Simulation summary

Within HSE06, MgO3Si (C2/c) is found to have a theoretical band gap of 6.11 eV. Experiment gives MgO3Si (enstatite, Pbca) a band gap of 8.8 eV (300 K, normal-incidence specular reflectance).

Within r2SCAN, YHfGe2N5 (Pnma) is found to have a theoretical band gap of 1.43 eV.

Within r²SCAN+rVV10, FeTe (C2/m) is found to have a theoretical band gap of 0.00 eV.

N4SiZr2 (Pnma) was studied in r2SCAN, where its theoretical band gap equals 1.30 eV.

Within HSE06+D3, Cu2OsTeTi8 (P2/c) is found to have a theoretical band gap of 0.00 eV.

Bi4Hf3Ni4 (I-42m) was studied in r2SCAN, where its theoretical band gap equals 0.53 eV.

As6Co5FeGa6O18Sr12 (C222) was studied in r2SCAN, where its theoretical band gap equals 0.00 eV.

AuGeNbO5 (P2_1/c) was studied in r2SCAN, where its theoretical band gap equals 0.79 eV.

Within HSE06, CdMn3Se4 (Pmma) is found to have a theoretical band gap of 2.08 eV.

Within PBEsol, C4NiTaTcW2Zr3 (P4mm) is found to have a theoretical band gap of 0.00 eV.

Ni2InAlO5 (C2/m) was studied in r²SCAN+U, where its theoretical band gap equals 1.70 eV.

BiNbO4 (P3_121) was studied in HSE06, where its theoretical band gap equals 4.59 eV. In the lab, BiNbO4 (phase not stated) shows a band gap of 2.6 eV.